Simulation summary

Task: estimate the r2SCAN meta-GGA result for the Ge_Al-N_O complex in alpha-Al2O3 (charge state 0).
Answer: net Bader charge of one oxygen atom located 2.9 Å from the centre of the defect -1.58 e, mean QTAIM charge q(O) of 2 atoms 3.0 Å from the centre of the defect -1.69 e, net Bader charge of one aluminum atom located 3.2 Å from the centre of the defect 2.52 e, net Bader charge of one oxygen atom located 3.3 Å from the centre of the defect -1.68 e and net Bader charge of one oxygen atom located 3.4 Å from the centre of the defect -1.68 e

Q: What does r2SCAN meta-GGA give for a Pd_Hf center in baddeleyite-type HfO2 (charge -2, atom: O with 1 Pd at 1.97 Å and 2 Hf at 1.99 to 2.12 Å, 2.0 Å from the defect)?
A: The ground-state Bader charge of O is -1.16 e and the shift in the QTAIM atomic charge of O from its value in the defect-free crystal is 0.13 e.

Q: What does r²SCAN on r²SCAN+rVV10 geometries give for a surface O atom (bonded to Si, and to Si of the adsorbate; 0.4 Å below the adsorbate-free surface's top heavy atom) beside the adsorbed product of the step O-Si(OEt)3* + H2O → O-Si(OH)(OEt)2* + EtOH (earlier: Si(OEt)4 binds at O-H and loses OEt as EtOH) on hydroxylated α-cristobalite SiO2(101) (single silanols, 4.9 OH/nm²) (adsorption density 0.61 nm⁻²) (remark: the product may have lower forms)?
A: The Bader charge on O in the ground state is -1.63 e and the Bader charge on core-ionised O, counting the hole's positive charge is -0.91 e.

Task: estimate the r2SCAN meta-GGA result for an Au_Hf center in HfZrO4 (Pc, monoclinic) (polar orthorhombic phase, Hf and Zr in alternate (001) planes, charge +1, atom: O with 1 Au at 2.01 Å and 2 Zr at 2.07 to 2.23 Å, 2.0 Å from the defect).
Answer: ground-state Bader charge of O -1.05 e